First-principles data

With r²SCAN ΔSCF on r²SCAN+rVV10 geometries, we obtain for an F atom (bonded to Si) of intact adsorbed SiF4 on uncovered, distorted (100) face of TaN in its cubic phase (coverage 0.65 × 10¹⁴ cm⁻²) (remark: its lab check passed, but had no case like this; the thin slab distorts; the surface is metastable, as it has a lower form; partly dissociated, with a bond stretched by over 18%; the slab is probably too thin, so it may be 0.4 eV off) a binding energy of the F 1s photoemission line (zero at the Fermi level, calibrated using one measured line) of 686.11 eV.
Calculations on an F atom (in F5W; bonded to W, and to Ru of the surface; one of 2 alike) of the adsorbed product of the step WF6 → WF5* + F* on 0.25 ML O(hcp)/Ru(0001)-(2×2) (coverage 0.99 × 10¹⁴ cm⁻²) with PBEsol ΔSCF on r²SCAN+rVV10 geometries (remark: its lab check passed, but had no case like this; the product may have lower forms) yield a binding energy of the F 1s photoemission line (zero at the Fermi level, calibrated using one measured line) of 684.70 eV.